Computed values

## PdIn [No. 191]
r²SCAN results
mean atomic volume: 20 A^3/atom

## CuBO2 [No. 122]
r²SCAN results
mean atomic volume: 8 A^3/atom